Computed values

* Ir(111) with a quarter monolayer of O adsorbed at fcc hollows in a (2×2) pattern, surface O atom (bonded to H, and to B of the adsorbate; 1.6 Å above the adsorbate-free surface's top heavy atom) beside reacted BH3 (split into B (on Ir and O), 2 × H (on Ir) and OH (with O from the slab, with no bond to the surface)), coverage 0.98 × 10¹⁴ cm⁻²: r2SCAN ΔSCF on r2SCAN+rVV10 geometries (remark: its lab check passed, but had no case like this; other products may be lower) binding energy E_b of the oxygen 1s level with respect to the Fermi energy after calibration to one experimental line 531.89 eV
* (0001)-oriented β-Si₃N₄ with 6.0 NH₂ and 6.0 NH surface species per nm², band of the rock of NH2 bonded to Si (2 modes per cell) at the reacting site before the step N-H* + SiMe2(NMe2)2 → N-SiMe2(NMe2)* + HNMe2, supercell cross-section 1.5 nm²: rev-vdW-DF2 (remark: such values missed their lab check in r2SCAN+rVV10; less sure, as it couples to atoms that were held) ω_harm (intensity-weighted mean) 869 1/cm
* the aqueous reaction CH3C(O)OOH + Si(OH)(PH2)(SiH3)2 → CH3COOH + Si(OH)(PH2)(SiH3)(OSiH3), undissociated molecules at 1 mol/L in pure water, no explicit solvent: DLPNO-CCSD(T)/CBS//B3LYP-D4 plus ωB97M-V/SMD solvation (remark: checked against only a few measurements) Δ_rG(25 °C) -534.6 kJ/mol
* gaseous Ru(C12H27P)2(C3H5O3)2(CO)2 (C12H27P has SMILES CCCCP(CCCC)CCCC, C3H5O3 has SMILES COCC(=O)[O-]), from the crystal with space group C2/c, 2 formula units per primitive cell: rev-vdW-DF2 dipole moment μ 0.65 D, d_avg(Ru–C) 1.868 Å, d_avg(Ru–O) 2.109 Å, d_avg(Ru–P) 2.396 Å
* Pca2₁ HfO₂ with 3.12% Ba on cation sites, compensated by vacancies on 1.56% of O sites, ε = +3% (biaxial), (111) film, Hf₃₁BaO₆₃ SQS supercell, uniform P reversal, oxygen moving across the cation planes via a Pbcm structure: DFT (LDA) (remark: the same calculation in r2SCAN+rVV10 missed its lab check; real films switch at far lower fields) intrinsic coercive field from the maximum slope of the switching path, forward 20.8 MV/cm, theoretical intrinsic coercivity from the steepest slope of the polarization-reversal path, backward 18.0 MV/cm
* butanal adsorbed on Si(100)-(2×1), with one OH and one H on each dimer, and every OH on the same side of the row, coverage 0.85 per nm², intact: r2SCAN+rVV10 (remark: at best metastable, as a reacted form is lower in r2SCAN+rVV10) closest H···O hydrogen-bonding contact, surface O-H as donor 1.73 Å, largest C-O bond length change, adsorbed minus free molecule 0.010 Å
* underdense amorphous InGaZnO₄ of density 5.53 g/cm³, Zn atom (neighbours O at 1.90, 1.94, 2.03 and 2.09 Å; nearest metal In at 2.92 Å; 4.38 Å from the defect) at an O vacancy holding one H (charge 0; as H on metal; the missing O was bonded to 2 In, 1 Ga and 1 Zn; nearest metals Zn at 1.6 Å, In at 2.1 Å, In at 2.7 Å, Ga at 3.2 Å and Zn at 3.5 Å): LAK on r2SCAN geometries (remark: not checked against measurements; a learned potential made the glass; the isotropic part lacks core polarization; this form is never the stable one in HSE06) contact hyperfine coupling to the Zn-67 nucleus 6.3 MHz, principal ⁶⁷Zn hyperfine coupling constant of smallest magnitude 5.8 MHz, principal value of A(⁶⁷Zn) with the second-largest magnitude 5.9 MHz, principal ⁶⁷Zn hyperfine coupling constant of largest magnitude 7.3 MHz
* V_O–2H complex near the interface of a-HfO₂ on a-In₂O₃, a-HfO₂ side of interface 1, d = 5.4 Å: HISS (remark: one site in one model; one charge is only metastable; the same calculation in HSE06 missed its lab check) (+2/+1) charge transition level above the VBM of amorphous In₂O₃ 5.38 eV, (+2/0) charge transition level above the VBM of amorphous In₂O₃ 3.63 eV
* thermal-mode ALD Mo on Mo(111) (precursor: MoCl₄, co-reactant: H₂), doses: 10 Pa for 2 s then 100 Pa for 10 s, with 5 s purges: a mean-field microkinetic model on RPBE//rev-vdW-DF2 (worse than guessing on published processes) (remark: this model missed its lab check; etching; that may be false, as this functional puts deposition too far uphill; etching may be this functional's error) net Mo gain per ALD cycle at a substrate temperature of 400 °C -1.3 atoms/nm²
* SiCl₄ on an amorphous HfO₂ film surface with [OH] = 6.7 nm⁻², coverage 0.84 × 10¹⁴ cm⁻², molecular state: rev-vdW-DF2//r2SCAN+rVV10 (remark: not checked against measurements; one small patch, and a learned potential made the glass; at best metastable, as a reacted form is lower in r2SCAN+rVV10) adsorption energy, defined as E(adsorbate/surface) − E(surface) − E(free adsorbate) -1.16 eV
* the reaction RuH(PF3)2* → Ru(PF3)2* + H* on Ru(0001): optB88-vdW//rev-vdW-DF2 (remark: this method puts whole depositions too far uphill; a bond is so stretched that an adsorbate may be little more than its pieces; a ligand is bound by another atom than usual) Δ_rE for separately adsorbed species -0.06 eV
* amorphous In-Ga-Zn-O (In:Ga:Zn = 3:1:1), O atom (bonded to 1 In, 1 Ga and 1 Zn; 3.88 Å from the defect) at an O vacancy (charge +2; the missing O was bonded to 2 In and 2 Zn; nearest metals Zn at 2.2 Å, Zn at 2.7 Å, In at 2.9 Å, Ga at 3.1 Å and Ga at 3.1 Å): LAK on r2SCAN geometries (remark: such values missed their lab check; a learned potential made the glass; the sign means little, as η is near 1) C_Q(¹⁷O) -3.25 MHz
* pristine W(110), reaction [C4H10N]* + Hf(NMe2)4 → NMe2* + [C4H10N]Hf(NMe2)3 (Hf(NMe2)4 = tetrakis(dimethylamido)hafnium) at a full inhibitor layer of butylamine (bound by BuNH2 → C4H10N* + ½ H2; 6.1 per nm²), simulation cell cross-section 1.48 nm²: rev-vdW-DF2//r2SCAN+rVV10 (remark: not checked against measurements; an inhibitor lifts off the surface, over an unknown barrier; from a constrained structure, not a true saddle) transition-state energy referenced to the reactants at infinite separation 7.59 eV, activation energy from the adsorbed state 8.10 eV
* HCl adsorbed on a diamond (111) slab with each outermost C capped by one H, coverage 1.14 × 10¹⁴ cm⁻², molecular state: HSE06-D3//r2SCAN+rVV10 (remark: not checked against measurements) adsorption energy, defined as E(adsorbate/surface) − E(surface) − E(free adsorbate) -0.16 eV
* acetylacetonate-loss step Al(C5H7O2)I2* → AlI₂* + C5H7O2* on CoAl(110) (mixed Al/Co termination), acac: acetylacetonate: harmonic transition-state theory on rev-vdW-DF2 (remark: this method missed its lab check on barriers; the program warned about an electronic state; the barrier may be far too high, as the path may not begin at the reactant's lowest pose) base-10 logarithm of the reactive sticking coefficient at 300 °C 0.0
* α-quartz SiO2 (P3221), P on Si's site next to a vacancy of Si, charge 0, spin 1/2, about C1 symmetry, nucleus: Si with 4 O at 1.61 to 1.62 Å, 3.11 Å from the atom with the most spin: PBEsol on HSE06 geometries (remark: the isotropic part lacks core polarization) ²⁹Si isotropic hyperfine coupling constant 0.12 MHz, silicon-29 dipolar hyperfine coupling constant (A∥ − A_iso)/2 -0.40 MHz
* bare Cu(111) surface, surface Cu atom (bonded to 9 Cu, and to Cl of the adsorbate; level with the adsorbate-free surface's top heavy atom; one of 4 alike) beside intact adsorbed MoCl5, coverage 1.14 × 10¹⁴ cm⁻²: RPBE ΔSCF on r2SCAN+rVV10 geometries (remark: its lab check passed, but had no case like this; may include a change of magnetic state) binding energy E_b of the copper 2p3/2 level with respect to the Fermi energy after calibration to one experimental line 932.59 eV, Cu 2p3/2 BE shift from the substrate signal -0.22 eV
* the reaction Al(CH3CH(CH2)CH3)2F* → Al(CH3CH(CH2)CH3)2* + F* on Al-terminated γ-TiAl(110): optB88-vdW//rev-vdW-DF2 (remark: the same calculation in rev-vdW-DF2 missed its lab check) forward activation barrier from the adsorbed reactant 0.60 eV, transition-state level on the energy profile, with the gas-phase reactant as zero -1.17 eV
* pair of neutral Mg and Bi atoms in vacuum, in the lowest electronic state located: scalar-relativistic r2SCAN energy of the HOMO with the atoms 2 Å apart -4.50 eV, energy of the HOMO with the atoms 2.2 Å apart -4.24 eV, energy of the HOMO with the atoms 2.4 Å apart -4.04 eV, energy of the HOMO with the atoms 2.6 Å apart -4.01 eV
* the reaction CH2CH* + O* → CH2C* + OH* on Co(0001): r2SCAN+rVV10//rev-vdW-DF2 (remark: not checked against measurements) Δ_rE for separately adsorbed species -0.08 eV
* cerium-doped ZrO₂ in the polar Pca2_1 phase, Ce on 6.25% of cation sites, (111) film, equibiaxial strain +2%, one SQS realization (Zr₃₀Ce₂O₆₄), lowest unconstrained path found for polarization switching in 32 f.u.: HSE06 on r2SCAN+rVV10 geometries (remark: not checked against measurements) switching barrier E_b 15.0 meV per formula unit
* Si–O bond breaking by OH⁻(aq) in the SiF₃-OB(OH)₂ cluster model of borosilicate glass, microsolvated by 3 extra waters, 1 mol/L etchant, associative route, not the most favorable path found: ωB97M-V/SMD//B3LYP-D4 (remark: this method missed its lab check) Gibbs free energy of activation ΔG‡ at 25 °C for the greatest climb from the reactants or any previously reached minimum 64.1 kJ/mol
* gas-phase reaction Si(nPr)F3 → SiHF3 + propene: ωB97M(2)//PBE0-D3(BJ) (remark: not checked against measurements) ΔH_rxn at 298 K 133.1 kJ/mol
* the Σ17 (530)[001] symmetric tilt grain boundary in fcc Ag: DFT (r2SCAN) (remark: not checked against measurements) W_sep 1.68 J/m^2